DFT results

Formula & Space group & Method & Result \\
\hline
monoclinic La$_{2}$CuRuO$_{6}$ & No. 12 & r²SCAN & enthalpy of formation -2.4 eV/atom \\
monoclinic BaFeN$_{3}$ & No. 12 & HSE06 & calculated electronic band gap 0.0 eV \\
rhombohedral TiV$_{2}$MoO$_{6}$ & No. 146 & r2SCAN+U & single-crystal elastic constant C11 302 GPa; single-crystal elastic constant C12 146 GPa; single-crystal elastic constant C13 157 GPa; single-crystal elastic constant C33 305 GPa; single-crystal elastic constant C44 41.4 GPa; single-crystal elastic constant C14 -5.5 GPa \\
Heusler LiAg$_{2}$Sn & No. 225 & r²SCAN & shear modulus of elasticity 18.8 GPa; Young's modulus of elasticity 51.6 GPa; Poisson ratio 0.38; density ρ 7.82 g/cc; incompressibility K 69.2 GPa; universal elastic anisotropy (A$_{U}$) 8.4 \\
trigonal Y$_{3}$ZrAl$_{8}$ & No. 156 & r²SCAN & Y 4d orbital occupancy per atom 2.3; yttrium 4d band centre (filled states only, Fermi level at zero) -1.86 eV; Zr 4d orbital occupancy per atom 3.1; zirconium 4d band centre (filled states only, Fermi level at zero) -1.49 eV; Al 3p orbital occupancy per atom 2.2; aluminum 3p band centre (filled states only, Fermi level at zero) -3.18 eV \\
monoclinic La$_{2}$Ni$_{3}$Zn$_{2}$ & No. 12 & r²SCAN & K$_{0}$ 82 GPa \\
orthorhombic Ba$_{2}$MgHfSe$_{5}$ & No. 36 & r2SCAN+rVV10 & d$_{NN}$(Mg–Se) 2.48 Å; d$_{NN}$(Hf–Se) 2.59 Å; d$_{NN}$(Ba–Se) 3.16 Å \\
trigonal RbKAsCl$_{6}$ & No. 149 & r2SCAN+rVV10 & d$_{NN}$(As–Cl) 2.38 Å; d$_{NN}$(K–Cl) 3.06 Å; d$_{NN}$(Rb–Cl) 3.27 Å \\
alpha-CeIr$_{2}$Si$_{2}$ & - & r²SCAN & EFG V$_{zz}$ (Si) 1.21 ×10²¹ V/m²; asymmetry parameter of the electric field gradient at Si 0.01 \\
orthorhombic Ca$_{3}$LaIn$_{2}$ & No. 26 & r²SCAN & spectral extent of optical hyperbolicity 0.00 eV; mean imaginary part of the interband dielectric function from 800 to 2500 nm 32 \\
La2CuZn4Al3 & P-4m2 & r²SCAN & 5d-projected local density of states at the Fermi level per eV per lanthanum atom 0.98; 4f-projected local density of states at the Fermi level per eV per lanthanum atom 0.078; 3d-projected local density of states at the Fermi level per eV per copper atom 0.12; 3d-projected local density of states at the Fermi level per eV per zinc atom 0.013; 3p-projected local density of states at the Fermi level per eV per aluminum atom 0.38 \\
monoclinic Li$_{3}$Sr$_{2}$PaSe$_{6}$ & No. 12 & r2SCAN+rVV10 & m$_{e}$* (DOS) 20 mₑ; N$_{C}$ (300 K) 2.3e+21 cm^-3; splitting between the lowest and second-lowest conduction bands 0.14 eV; effective hole mass 0.99 mₑ; DOS effective mass m*$_{DOS}$ (holes) 1.4 mₑ; effective DOS N$_{v}$ (T = 300 K) 4.2e+19 cm^-3 \\